{"compound": "Sc2Pd2Zn", "space_group": "Immm", "method": "r²SCAN", "reflectance (450 nm) [%]": 40, "reflectance (550 nm) [%]": 43, "reflectance (633 nm) [%]": 54, "reflectance (650 nm) [%]": 56}
{"compound": "V5Al8", "space_group": "Fmm2", "method": "r²SCAN", "states at the Fermi level [per eV per atom]": 0.23}
{"compound": "Sr2Pd4ZnSi3", "space_group": "P-4m2", "method": "r²SCAN", "bulk modulus [GPa]": 102}
{"compound": "MgZr2Au2", "space_group": "P4/mbm", "method": "r²SCAN", "colour CIELAB (L*)": 78, "colour CIELAB (a*)": 4, "colour CIELAB (b*)": -1, "colour CIELAB (C*)": 4}
{"compound": "MnCr2TaO8", "space_group": "Cmmm", "method": "r2SCAN+U", "mean spins with what they induce (Mn) [μB]": 3, "mean spins with what they induce (Cr) [μB]": 2.5}
{"compound": "SrTi(AsO4)2", "space_group": "P-3", "method": "r²SCAN", "mean Bader charge (Sr) [e]": 1.71, "mean Bader charge (Ti) [e]": 2.44, "mean Bader charge (As) [e]": 2.85, "mean Bader charge (O) [e]": -1.23}
{"compound": "LaPt2", "space_group": "P6/mmm", "method": "r²SCAN", "nearest neighbours (Pt–Pt) [Å]": 2.59, "nearest neighbours (La–Pt) [Å]": 3.26}
{"compound": "Sc4Co2CuGa", "space_group": "R-3m", "method": "r²SCAN", "bulk modulus [GPa]": 94}